Calculated properties

At the DFT-PBEsol level, ZrMn₂ Laves phase (AFM stacking of FM (112̄0) layers) shows a V/N of 13.7 A^3/atom.

According to DFT (LDA), cubic perovskite AlLaO₃ ([110] axis strained uniaxially by +2%) has an energy difference ΔE with respect to the unstrained lattice of 4.514 meV per atom, an axial stress under uniaxial loading (tensile positive) of 7.154 GPa and an orientationally averaged effective hole mass (harmonic average) of 0.866 m0.

In the lab, SiC (F-43m) shows a formation enthalpy of -65.3 kJ/mol (cubic, beta, 298.15 K). According to vdW-DF-C09, 3C-SiC (remark: doubtful: it includes the strain energy of another functional's geometry) has an E_form of -0.26 eV per atom.

At the PBE0 level, LiMnNbO4 (space group P4322) shows a calculated band gap of 4.42 eV.

At the PET-MAD-S 1.6 (machine-learned potential) level, HfNbN2 (space group Cm) (+1% biaxial strain in the (001) plane) shows an energy difference ΔE with respect to the unstrained lattice of 3.508 meV per atom and a direction-averaged in-plane stress σip (positive for tension) of 4.853 GPa.

At the MACE-MPA-0 (machine-learned potential) level, Hf₂NbN₃ (space group Immm, #71) shows a V/N of 11.5 A^3/atom.

When GdB6 (Pm-3m) is measured, the bulk modulus is 190 GPa (single crystal, 298 K, X-ray compression). According to MACE-MPA-0 (machine-learned potential), GdB₆ (space group Pm3̄m, #221) has a bulk modulus B of 171 GPa.

At the WC level, kalsilite (KAlSiO₄) (space group P6₃, #173) shows an orientationally averaged effective hole mass (harmonic average) of 1.892 m0.

At the DFT-r2SCAN level, Y₂InN₃ (space group P3̄m1, #164) (P = 10 GPa) shows a bulk modulus B of 215 GPa.

According to DFT-PBE, an atomically thin sheet of ScInNb₂S₄Se₄ (biaxially strained in plane by +4%) has a calculated band gap of 0.18 eV.

According to DFT (LDA), ordered Ni₂Ge₀.₇₅Si₀.₂₅ (space group Pmm2, #25) ([010] axis strained uniaxially by +1.5%) has an average DOS within approximately ±0.4 eV of the Fermi level of 0.561 states/eV per atom.

According to DFT-PBEsol, Pb₃Si₃P₈ (space group P6̄, #174) has a V/N of 25.5 A^3/atom.